{"formula": "beta-As₂Te₃", "case": "(0001) in-plane biaxial strain of -0.8%", "measured": "unstrained As2Te3 (C2/m): band gap = 1.0 eV (298 K)", "xc": "HSE06+D3(BJ)", "computed band gap [eV]": 0.32}
{"formula": "wurtzite GaSb", "xc": "r²SCAN", "energy relative to the zinc blende structure [meV/atom]": 13.54}
{"formula": "cubic InN", "case": "(110) in-plane biaxial strain of -1.5%", "measured": "unstrained InN (zincblende, F-43m): band gap = 0.61 eV (direct)", "xc": "HSE12s", "computed smallest direct gap [eV]": 0.722, "energy relative to the unstrained cell [meV/atom]": 6.952, "mean in-plane stress, positive in tension [GPa]": -4.509}
{"formula": "As3 Ga6 P2 Sb1", "sg": "P4̄m2", "case": "biaxially strained by +3% in the (001) plane, cell otherwise fixed", "xc": "PBEsol", "energy relative to the unstrained cell [meV/atom]": 19.08, "mean in-plane stress, positive in tension [GPa]": 4.202}
{"formula": "Hg4S3Te", "sg": "R3m", "case": "on the lattice of Cd4S3Te", "xc": "vdW-DF2", "computed band gap [eV]": 0.00}
{"formula": "Pb1 Ti2", "sg": "P6₃/mmc", "xc": "LDA", "volume [Å³/atom]": 17.8}
{"formula": "La1 Os1 Si3", "sg": "I4mm", "xc": "r²SCAN", "remark": "without LO-TO splitting", "highest zone-center phonon [cm-1]": 390}
{"formula": "At2 Cl2 Cs2 Pb1", "sg": "I4/mmm", "case": "at 1.5 GPa", "xc": "r2SCAN+SOC", "volume [Å³/atom]": 42.1}
{"formula": "Ag3BiSe4", "sg": "C2/m", "xc": "OFR2", "volume [Å³/atom]": 22.4}
{"formula": "rutile TiO2", "sg": "P42/mnm", "case": "at 2.5 GPa", "xc": "HSE06", "lowest optical phonon at the zone centre (negative if imaginary) [cm⁻¹]": 91.73}
{"formula": "BaCa4Mg", "sg": "P4/mmm", "xc": "MACE-MPA-0 (machine-learned potential)", "volume [Å³/atom]": 41.7}
{"formula": "Al1 Cu1", "sg": "Pm3̄m", "case": "(001) in-plane biaxial strain of +0.8%", "xc": "LDA", "remark": "doubtful: the k-mesh, or the interpolation on it, may be too coarse", "energy relative to the unstrained cell [meV/atom]": -1.538, "mean in-plane stress, positive in tension [GPa]": -2.518}